PBEsol predicts that Sn substituting for As (site 5 of 5) in Ga3Al3PAs5 in P3m1 (6.67% Sn) (remark: doubtful: the moment doesn't fit the electron count, so bands are partly filled on this k-mesh) has a net spin moment of the cell of 0.555 μB and a largest spin moment on one atom of 0.161 μB. PBE gives substitutional nitrogen on the oxygen site (NO) (next to 1 Hf and 1 Zr) in tetragonal HfZr3O8 in I-42m, #121 (1 in 16) (remark: doubtful) a net spin moment of the cell of 1 μB and a largest spin moment on one atom of 0.438 μB.